First-principles data

Ba2Au2Zn in No. 71 by DFT-r2SCAN => E_f -0.6 eV/atom
Sr2Sn4Te5S in No. 12 by DFT-r2SCAN => E_f -0.8 eV/atom
NaLaIn2I6 in No. 146 by DFT-PBEsol => E_f -1.2 eV/atom
MoMnAl in No. 107 by MACE-MPA-0 (machine-learned potential) => E_f -0.3 eV/atom
Cs2WO2F4 in No. 12 by SCAN+rVV10 => E_f -2.8 eV/atom
Mg4SiGeO8 in P3m1 by SCAN+rVV10 => E_f -2.9 eV/atom
Zn2NH in No. 166 by DFT-HSE06 (remark: doubtful: it includes the strain energy of another functional's geometry) => E_f 0.3 eV/atom
In3P2Sb in I-4m2 by BLYP (remark: doubtful: it includes the strain energy of another functional's geometry) => E_f -0.2 eV/atom
CaAg2Se2 in I4/mmm by DFT-r2SCAN => E_f -0.9 eV/atom
InS in R-3m by MS-B86bl (remark: doubtful: it includes the strain energy of another functional's geometry) => E_f -0.5 eV/atom [experiment: InS (Pnnm): formation enthalpy -138.1 kJ/mol (298.15 K)]
Zr3Al in No. 59 by AM05 (remark: doubtful: it includes the strain energy of another functional's geometry) => E_f -0.3 eV/atom
Cu2CrScO4 in No. 12 by DFT-PBEsol => E_f -1.9 eV/atom
TaZnGa2 in No. 123 by DFT-r2SCAN => E_f -0.1 eV/atom
Ga2Si4O11 in No. 2 by r2SCAN+D3(BJ) => E_f -2.7 eV/atom
W3TiV2C6 in No. 156 by vdW-DF-C09 (remark: doubtful: it includes the strain energy of another functional's geometry) => E_f -0.3 eV/atom
MoCuAl2 in P4/mmm by RPA@PBEsol (remark: doubtful: it includes the strain energy of another functional's geometry) => E_f -0.2 eV/atom
LaAuO in No. 129 by DFT-r2SCAN => E_f -2.4 eV/atom
Ta2CrRu in No. 123 by DFT-HSE06 => E_f -0.2 eV/atom
Pt4AuCu in No. 123 by DFT-r2SCAN => E_f 0.0 eV/atom
La5YAu4Cd2 in No. 107 by r2SCAN+SOC => E_f -0.7 eV/atom
SnCdS2 in No. 166 by DFT (LDA) => E_f -0.5 eV/atom
TaNi2B4 in Immm by PET-OMat-S (machine-learned potential) => E_f -0.4 eV/atom
Ba4SnSiO8 in No. 6 by WC (remark: doubtful: it includes the strain energy of another functional's geometry) => E_f -2.6 eV/atom
LiPbIrH6 in No. 216 by RPA@r2SCAN => E_f -0.1 eV/atom